Calculated properties

When Pd₅Au₇ (C2/m, monoclinic) is calculated with r2SCAN+SOC (remark: doubtful: it includes the strain energy of another functional's geometry), the formation energy from the elements is -0.1 eV/atom.
We ran r²SCAN on Ca₅NbO₆ (C2/m, monoclinic) and found that its formation energy from the elements is -2.9 eV/atom.
When BaVF₆ (R3̄m, rhombohedral) is calculated with HSE, the formation energy from the elements is -3.6 eV/atom.
We ran N12 on ordered LaSe₀.₅S₁.₅ (Imm2, orthorhombic) and found that its formation energy from the elements is -1.8 eV/atom.